crystal; space group; case; functional; electronic DOS in a window of about ±0.2 eV centered on the Fermi energy [states/eV per atom]; DOS spin polarization near E_F [%]; largest local spin magnetic moment μ_spin [μ_B]
orthorhombic VWSi2; Pmc2_1, no. 26; cell parameters taken from WTiSi2; DFT-LDA; 0.880; 2.55; 0.141